Calculated properties

According to r2SCAN, BaCu3O4 [P4/mmm, No. 123] has a density ρ of 5.44 g/cc, an E_coh per atom of 4.43 eV atom⁻¹ and an electronic density of states at the Fermi level N(EF) of 0.201 per eV per atom.